1. underdense amorphous InGaZnO4 of density 5.53 g/cm³, O atom (bonded to 2 In and 2 Ga; to 1 In and 2 Ga without the defect; 2.83 Å from the defect) at interstitial H (charge -1; as a hydroxyl; nearest metals Ga at 2.4 Å, Ga at 2.5 Å, Zn at 2.5 Å, Zn at 2.7 Å and In at 2.9 Å): HSE06 on r²SCAN geometries (remark: such values missed their lab check; a learned potential made the glass; metals trap two of the electrons, and in HSE06 such forms are almost never as stable as charge +1; includes a lasting rearrangement of the glass; the sign means little, as η is near 1) ¹⁷O C_Q 2.52 MHz